PBEsol run on tetragonal perovskite BaO3Ti, -0.75% (100) biaxial strain finished: energy relative to the unstrained cell = 1.341 meV/atom, mean in-plane stress, positive in tension = -2.012 GPa
optB88-vdW run on L12 CrPt3 (Pm-3m) (remark: without LO-TO splitting) finished: highest zone-center phonon frequency = 190 cm-1
PBEsol run on ramsdellite MnO2 (No. 62) finished: net magnetic moment = 0.00 μB/atom
PBE+D4 run on BGaP2 (No. 160) finished: volume = 15.6 Å³/atom
PBEsol run on AlN3W2 (No. 71), at 8 GPa finished: lattice constant a = 2.808 Å, lattice constant b = 4.126 Å, lattice constant c = 9.553 Å, density = 13.11 g/cm³, mean distance to the nearest neighbour = 2.014 Å
PBE run on Sr2Ni4Cu2P5 (I4/mmm) finished: volume = 15.2 Å³/atom
LDA run on ordered Zr0.5Ti0.5Ge (No. 38) finished: lattice constant a = 7.434 Å, lattice constant b = 3.779 Å, lattice constant c = 4.740 Å, density = 7.093 g/cm³, mean distance to the nearest neighbour = 2.620 Å, shortest distance from Zr to its first shell of neighbours = 2.730 Å
PBE run on CsCl-type AlRu finished: density of states within about 0.2 eV of the Fermi level = 0.813 states/eV per atom, mean Fermi velocity = 5.455 10⁵ m/s
r²SCAN run on AgNO3 (R3m) finished: lattice constant a = 5.089 Å, lattice constant c = 8.121 Å, density = 4.646 g/cm³, mean distance to the nearest neighbour = 1.533 Å; vs expt.: AgNO3 (Pbca): density 4.35 g/cm³ (298 K)
PBE run on Al3Ga2InSb6 (No. 157), uniaxial strain ∥ [0001]: -2.4% finished: volume = 30.4 Å³/atom
PBE run on Fe6SiZn (No. 10), uniaxial strain ∥ [100]: +0.8% finished: lattice constant a = 2.538 Å, lattice constant b = 7.725 Å, lattice constant c = 4.971 Å, density = 7.506 g/cm³, mean distance to the nearest neighbour = 2.437 Å, shortest distance from Zn to its first shell of neighbours = 2.469 Å
rev-vdW-DF2 run on MoSTe (No. 160), -0.8% (0001) biaxial strain finished: energy relative to the unstrained cell = 1.851 meV/atom, mean in-plane stress, positive in tension = -1.644 GPa
PET-OMat-S (machine-learned potential) run on AlGaNP (No. 160) finished: elastic constant C44 = 50.40 GPa, Poisson's ratio (Hill average) = 0.262, Vickers hardness (empirical estimate) = 9.155 GPa, longitudinal speed of sound in a polycrystal = 7.025 km/s, transverse speed of sound in a polycrystal = 3.990 km/s, elastic Debye temperature = 530.3 K
PBE+U run on Co6InO8Tl (No. 87) finished: largest spin moment on one atom = 2.600 μB
r²SCAN run on B4SnZn (No. 47) finished: calculated band gap = 0.00 eV
r²SCAN run on Co3PdSi4 (No. 146), +2% (10-10) biaxial strain finished: density of states within about 0.2 eV of the Fermi level = 0.420 states/eV per atom